First-principles data

Within HSE06, CdHgZnSe₃ (112̄0) in P3m1 (8.6 Å thick) is found to have a computed VBM–CBM gap of 1.92 eV.
AgPAsI (110) in Pmm2 (5.5 Å thick) was studied in LDA (remark: doubtful: it includes the strain energy of another functional's geometry), where its surface energy σ equals 0.17 J/m2.
HfZrCN (112̄0) in R3m (6.5 Å thick) was studied in PBEsol, where its work function φ equals 2.99 eV.
Sr₂SbCl in P3m1 was studied in PBEsol, where its lattice parameter along the a axis equals 4.803 Å and its length of lattice vector c equals 7.714 Å.
When Ta3Sb (Pm-3n) is measured, a = 5.26 Å (A15). A15 Ta₃Sb was studied in PBE, where its lattice parameter along the a axis equals 5.299 Å, its crystallographic density D_x equals 14.84 g/cm3, its mean nearest-neighbour distance equals 2.728 Å and its mean Sb–neighbor distance (12 nearest neighbors) equals 2.962 Å.
Within PBEsol, a neutral O vacancy (V_{O}) (site 3 of 3) in ordered Ge₀.₂₅Si₀.₇₅O₂ in C2/m (periodic cell with 36 atoms) is found to have an average nearest-neighbor outward relaxation at the defect site of -0.139 Å and a maximum displacement of a host atom from its unrelaxed position of 0.619 Å.
In experiments on undoped Li3Bi (Fm-3m), the band gap is 0.7 eV (thermal gap). Within PBE0, a neutral Bi vacancy (V_{Bi}) in lithium bismuthide in P6₃/mmc (periodic cell with 24 atoms) (remark: doubtful) is found to have a computed largest gap near E_F of 0.930 eV, a net magnetic moment of the simulation cell (spin only) of 0.000 μ_B and a maximum atom-resolved spin moment of 0.000 μ_B.
A nanosheet of W₂MoS₆ in Cm (N = 2 layers) was studied in PBE+D3(BJ) (remark: doubtful), where its electron affinity χ equals 4.01 eV.
Within PBE+D3(BJ), a sheet of Bi2Sb2Se3Te3 in Pm (1 layer) (remark: doubtful) is found to have an IP of 5.62 eV.
A Ta-on-W substitution (Ta_{W}) (site 2 of 2) in ordered W₀.₇₅Mo₀.₂₅O₃ in Pmm2 (1 out of 6) was studied in PBEsol, where its lattice parameter along the a axis equals 5.332 Å, its unit cell dimension b equals 10.65 Å, its length of lattice vector c equals 3.956 Å, its avg. dopant–NN distance (5 neighbors) equals 1.934 Å and its volume change per atom equals 1.033 %.
Within rVV10, a nanosheet of TiSnSe₄ in P2/m (1-layer slab) is found to have a ΔE_f of -0.53 eV/atom.
lithium scandium tetrafluoride in C2/m was studied in PBE, where its computed VBM–CBM gap equals 5.89 eV.